hexagonal La2O3 in P-3m1, No. 164, complex of fluorine at the oxygen position and germanium at the lanthanum position (F_O–Ge_La), charge -1, spin 1/2, on the O site with 4 La at a mean 2.39 Å, about C1 symmetry, nucleus: La with 7 O at 2.35 to 2.81 Å, 3.9 Å from the atom with the most spin / HSE (remark: this charge is never the stable one; the isotropic part lacks core polarization) / smallest-magnitude principal value of the HFC tensor A(¹³⁹La) 13.7 MHz / intermediate-magnitude principal value of the HFC tensor A(¹³⁹La) 14.1 MHz / principal ¹³⁹La hyperfine coupling of largest magnitude 19.6 MHz